Simulation summary

r²SCAN gives BaFeSn (#2) a calculated VBM–CBM gap of 0.00 eV.

HSE06 gives BC8N (#9) a calculated VBM–CBM gap of 0.51 eV.

r²SCAN gives AsBaNSn2 (#2) a calculated VBM–CBM gap of 0.56 eV.

HSE06 gives C2Cr3LiO12Sc2 (#2) a calculated VBM–CBM gap of 4.47 eV.

r²SCAN gives Ni3Sc3Y2 (#57) a calculated VBM–CBM gap of 0.00 eV.

r²SCAN predicts that CaNdCo3 (Cmc21) (remark: 4f levels left out) has a calculated VBM–CBM gap of 0.00 eV.

DD-r2SCANH with spin-orbit coupling predicts that BaGeMgTe4 (#82) has a calculated VBM–CBM gap of 1.14 eV.

r2SCAN+rVV10 gives MgCO3·5H2O (P1) a calculated VBM–CBM gap of 5.15 eV.

HSE06 gives In2Se2Te (#109) a calculated VBM–CBM gap of 2.20 eV.

r2SCAN+rVV10 predicts that GeSeTe (#14) has a calculated VBM–CBM gap of 0.98 eV.

r²SCAN predicts that BaLa2O4 (#227) has a calculated VBM–CBM gap of 3.95 eV.

HSE06 gives N3PW (#187) a calculated VBM–CBM gap of 1.81 eV.

HSE06 predicts that Sr2Ag2O3 (Fdd2) has a calculated VBM–CBM gap of 3.25 eV.

As measured, O5V2 (phase not stated) has an optical gap of 2.2 eV (undoped). HSE06 gives O5V2 (#62) a calculated VBM–CBM gap of 3.56 eV.

r2SCAN+U+rVV10 gives GeO5Ti2 (#14) a calculated VBM–CBM gap of 1.64 eV.

HSE06 gives Ag4K2SeTe2 (#12) a calculated VBM–CBM gap of 0.56 eV.